Computed values

Within hybrid DFT (HSE06), Fe7Ga [I4/mmm] (under biaxial strain of +3% in the (110) plane) is found to have a volume of 13 Å³/atom.
BaHBrCl [Pm] (under 2 GPa) was studied in DFT (r2SCAN), where its volume equals 26 Å³/atom.